Calculated properties

α-cristobalite SiO2(101) surface with 4.9 single silanols/nm², etch step (*O)3Ti(OH) + HF(g) → (*O)3TiF + H2O(g) (HF replacing OH; Ti in place of the reacting Si atom), 1.63 nm² surface cell by HSE06-D3(BJ)//r2SCAN+rVV10 with a CCSD(T) cluster correction (remark: not checked against measurements; a lower adsorbed state, with the proton already passed, may exist) -> ΔE_ads prior to reaction (< 0 when bound) -0.56 eV
Si(100)(2×1) with two Br atoms per dimer (one on each Si), etch step (*Si)2(*SiBr)SiBr + HF(g) → (*Si)2(*SiBr)SiF + HBr(g) (HF replacing Br), 1.18 nm² surface cell by rev-vdW-DF2//r2SCAN+rVV10 (remark: not checked against measurements) -> ΔE_ads prior to reaction (< 0 when bound) -0.18 eV, overall reaction energy (isolated reactants to isolated products) -0.08 eV, E(adsorbed products) − E(separated reactants) -0.30 eV, desorption energy of the gas-phase product 0.21 eV
a-HfO2 surface, no adsorbates, ligand transfer O* + TiF4 → O-TiF3* + F*, which hands F to a top Hf atom (originally bonded to 5 O), 1.19 nm² surface cell by RPBE//r2SCAN+rVV10 (remark: not checked against measurements; a ligand has nearly transferred in the adsorbed state; one patch of a glass that a learned potential made) -> ΔE_ads before reaction (negative if bound) -1.56 eV
β-Si3N4 (0001) surface with NH2 and NH densities of 6.0 and 6.0 nm⁻², respectively, reaction N-InMe2* + NH3 → N-InMe(NH2)* + CH4 (co-reactant's ligand exchange; following N-H* + InMe3 → N-InMe2* + CH4; the grafted In is bonded to one N and two NH2 of the surface), 1.50 nm² surface cell by rev-vdW-DF2//r2SCAN+rVV10 (remark: not checked against measurements) -> adsorption energy of the reactant before it reacts (negative values mean binding) -0.37 eV, reaction energy ΔE, separated reactants → separated products -0.54 eV, E_rxn at the most stable site found (separated products vs. separated reactants) -0.64 eV, reaction energy to the adsorbed product state, referenced to the separated reactants, before desorption -0.69 eV, product desorption energy 0.16 eV
clean GaN (10-10), reaction N2H4(g) → NH2* + NH2* (dissociative adsorption; NH2 goes to the Ga atom and NH2 to the N atom) at two top atoms that surface each other across a trough (bare Ga and bare N), 1.32 nm² surface cell by r2SCAN+rVV10 (remark: not checked against measurements) -> adsorption energy of the reactant before it reacts (negative values mean binding) -2.18 eV, energy change on going from the separated reactants to the product -1.70 eV
bare NiO(100), etch step CHF3(g) → CHF2 (near the surface, with no covalent bond to it) + F (on 1 Ni) (CHF3 breaking its C-F bond), 1.38 nm² cell by HSE06-D3(BJ)//r2SCAN+rVV10 (remark: not checked against measurements; no Hubbard U) -> ΔE_ads before reaction (negative if bound) -0.28 eV
otherwise clean GaN(10-10), reaction NH3(g) + CH3* → NH2* + CH4(g) (exchange with a surface group; the molecule's H atom bonds to the surface group's C atom, and the rest of the molecule stays on the surface) at a surface Al atom next to N, a neighbouring N bears H, 1.32 nm² cell by HSE06-D3(BJ)//r2SCAN+rVV10 (remark: not checked against measurements) -> adsorption energy of the reactant before it reacts (negative values mean binding) -1.71 eV, reaction energy ΔE, separated reactants → separated products -0.78 eV, reaction energy to the adsorbed product state, referenced to the separated reactants, before desorption -1.07 eV, product desorption energy 0.29 eV
Si(001) 2×1 surface, H-terminated away from the reaction site, with one P atom immediately beneath the site, reaction SiH2Cl2(g) → SiH2Cl* + Cl* (dissociative adsorption) at the two atoms of one dimer (bare Si and bare Si), 2.36 nm² surface cell by RPBE//r2SCAN+rVV10 (remark: not checked against measurements) -> adsorption energy of the reactant before it reacts (negative values mean binding) 0.21 eV, energy change on going from the separated reactants to the product -0.64 eV
bare (0001) face of alpha-phase Al2O3, etch step CH3F(g) → CH3 (on 1 O) + F (on 1 Al) (CH3F breaking its C-F bond), 1.37 nm² surface cell by ωB97M-V//r2SCAN+rVV10 (remark: not checked against measurements) -> ΔE_ads before reaction (negative if bound) -1.04 eV, energy change from the separated reactants to the product -1.89 eV
2×1-reconstructed Si0.5Ge0.5(100) surface, one H per dimer atom, etch step (*Ge)2(*SiH)GeH + HF(g) → (*Ge)2GeHF + *SiH2 (HF breaking the Ge-Si dimer bond), 1.22 nm² surface cell by ωB97M-V//r2SCAN+rVV10 (remark: not checked against measurements; one random arrangement of the alloy) -> ΔE_ads before reaction (negative if bound) -0.15 eV, energy change from the separated reactants to the product -0.51 eV
amorphous HfF4 model, ligand transfer F* + HCl → Cl* + HF, which hands Cl to a top Hf atom (originally bonded to 6 F), 1.39 nm² surface cell by HSE06-D3(BJ)//r2SCAN+rVV10 (remark: not checked against measurements; one site of one small amorphous model) -> ΔE_ads before reaction (negative if bound) -0.49 eV, overall reaction energy, separated reactants to separated products 0.10 eV, reaction energy to the adsorbed products, referenced to the separated reactants, excluding desorption -0.37 eV, E_des of the gaseous product 0.47 eV
clean AlN (10-10), reaction GaCl3(g) → GaCl2* + Cl* (dissociative adsorption; GaCl2 goes to the N atom and Cl to the Al atom) at two bonded surface atoms (bare Al and bare N), 1.23 nm² surface cell by ωB97M-V//r2SCAN+rVV10 (remark: not checked against measurements) -> adsorption energy of the reactant before it reacts (negative values mean binding) -4.01 eV, energy change on going from the separated reactants to the product -4.17 eV
Br/Ge(001)-(2×1), reaction H(g) + Br* → HBr(g) (abstraction by a radical) at a surface Ge atom, 2.56 nm² surface cell by r2SCAN+rVV10 (remark: not checked against measurements) -> adsorption energy of the reactant before it reacts (negative values mean binding) -0.10 eV, reaction energy ΔE, separated reactants → separated products -0.75 eV, reaction energy to the adsorbed product state, referenced to the separated reactants, before desorption -1.06 eV, product desorption energy 0.32 eV
fluorinated (10-10)-oriented wurtzite ZnO, fluorine areal density 11.9×10¹⁴ cm⁻², ligand transfer F* + AlCl3 → Cl* + AlFCl2, which hands Cl to a top Zn atom (originally bonded to 4 F and 1 O), 1.34 nm² surface cell by RPBE//r2SCAN+rVV10 (remark: not checked against measurements; a ligand has nearly transferred in the adsorbed state; the surface is metastable, as it has a lower form) -> ΔE_ads before reaction (negative if bound) -0.04 eV
clean, fully strained Si0.75Ge0.25(001)-2×1, lattice-matched in plane to Si (strain −1.0%), reaction GeH4(g) → GeH3* + H* (dissociative adsorption) at the two atoms of one dimer (bare Si and bare Si), 2.36 nm² surface cell by HSE06-D3(BJ)//r2SCAN+rVV10 (remark: not checked against measurements; one random arrangement of the alloy) -> adsorption energy of the reactant before it reacts (negative values mean binding) -0.50 eV, energy change on going from the separated reactants to the product -2.40 eV
hydroxylated (010) surface of β-Ga2O3 with terminal and bridging OH densities of 5.8 and 5.8 nm⁻², respectively, reaction O-GaMe2* + O → O-GaMe(CH2)* + OH (hydrogen abstraction by a radical; following O-H* + GaMe3 → O-GaMe2* + CH4; the grafted Ga is bonded to one O and one OH of the surface), 1.37 nm² surface cell by rev-vdW-DF2//r2SCAN+rVV10 (remark: not checked against measurements) -> adsorption energy of the reactant before it reacts (negative values mean binding) -0.68 eV, reaction energy ΔE, separated reactants → separated products -0.38 eV
TiN(111), with a full layer of NH in the places of the next N, reaction N-H* + InMe3 → N-InMe2* + CH4 (first ligand exchange), 0.93 nm² surface cell by rev-vdW-DF2//r2SCAN+rVV10 (remark: not checked against measurements) -> adsorption energy of the reactant before it reacts (negative values mean binding) -0.53 eV, reaction energy ΔE, separated reactants → separated products -1.17 eV, reaction energy to the adsorbed product state, referenced to the separated reactants, before desorption -1.33 eV, product desorption energy 0.16 eV
alpha-AlF3 (01-12) slab with one surplus AlF3 formula unit on the surface, ligand transfer F* + SiCl4 → Cl* + SiFCl3, which hands Cl to the added Al atom (originally bonded to 5 F; already with 1 Cl in place of as many F), 1.92 nm² surface cell by HSE06-D3(BJ)//r2SCAN+rVV10 (remark: not checked against measurements) -> ΔE_ads before reaction (negative if bound) -0.63 eV, overall reaction energy, separated reactants to separated products 0.01 eV, reaction energy to the adsorbed products, referenced to the separated reactants, excluding desorption -0.95 eV, E_des of the gaseous product 0.96 eV
anatase TiO2(101) covered with 10.3 F per nm², ligand transfer F* + TiCl4 → Cl* + TiFCl3, which hands Cl to a top Ti atom (originally bonded to 4 O and 2 F), 1.16 nm² surface cell by RPBE//r2SCAN+rVV10 (remark: not checked against measurements) -> ΔE_ads before reaction (negative if bound) 0.26 eV, overall reaction energy, separated reactants to separated products 0.06 eV, reaction energy to the adsorbed products, referenced to the separated reactants, excluding desorption 0.40 eV, E_des of the gaseous product -0.34 eV
amorphous InGaZnO4 with 6.9 OH per nm², reaction O-H* + SiMe3(NMe2) → O-SiMe3* + HNMe2 (first ligand exchange), 1.16 nm² cell by RPBE//r2SCAN+rVV10 (remark: not checked against measurements; one patch of a glass that a learned potential made) -> adsorption energy of the reactant before it reacts (negative values mean binding) 0.39 eV, reaction energy ΔE, separated reactants → separated products -0.51 eV, E_rxn at the most stable site found (separated products vs. separated reactants) -0.44 eV, reaction energy to the adsorbed product state, referenced to the separated reactants, before desorption -0.27 eV, product desorption energy -0.23 eV
(-111)-oriented β-ZrF4 surface, ligand transfer F* + SiHCl(CH3)2 → Cl* + SiHF(CH3)2, which hands Cl to a top Zr atom (originally bonded to 6 F), 1.80 nm² surface cell by rev-vdW-DF2//r2SCAN+rVV10 (remark: not checked against measurements) -> ΔE_ads before reaction (negative if bound) -0.51 eV, overall reaction energy, separated reactants to separated products -0.07 eV, reaction energy to the adsorbed products, referenced to the separated reactants, excluding desorption -0.34 eV, E_des of the gaseous product 0.27 eV
fluorinated m-ZrO2(-111) with 18.0 F/nm², ligand transfer F* + Sn(acac)2 → acac* + SnF(acac), which hands acac to a top Zr atom (originally bonded to 5 F and 3 O), 1.33 nm² surface cell by rev-vdW-DF2//r2SCAN+rVV10 (remark: not checked against measurements; the starting site has a lower form; the surface is metastable, as it has a lower form) -> ΔE_ads before reaction (negative if bound) -0.58 eV, overall reaction energy, separated reactants to separated products -0.58 eV, reaction energy to the adsorbed products, referenced to the separated reactants, excluding desorption -1.80 eV, E_des of the gaseous product 1.22 eV
Si(001)-(2×1):Cl with a single C atom directly beneath the reaction site, reaction SiH4(g) + Cl* → H* + SiH3Cl(g) (exchange with a surface group; the two bonds swap partners) at a surface Si atom, 2.36 nm² surface cell by ωB97M-V//r2SCAN+rVV10 (remark: not checked against measurements) -> adsorption energy of the reactant before it reacts (negative values mean binding) -0.17 eV, reaction energy ΔE, separated reactants → separated products -0.04 eV, reaction energy to the adsorbed product state, referenced to the separated reactants, before desorption -0.29 eV, product desorption energy 0.25 eV
clean Si(001)-(2×1) with one subsurface Ga atom just below the reaction site, reaction BH3(g) → BH2* + H* (dissociative adsorption) at the two atoms of one dimer (bare Si and bare Si), 2.36 nm² surface cell by rev-vdW-DF2//r2SCAN+rVV10 (remark: not checked against measurements) -> adsorption energy of the reactant before it reacts (negative values mean binding) -1.95 eV, energy change on going from the separated reactants to the product -1.87 eV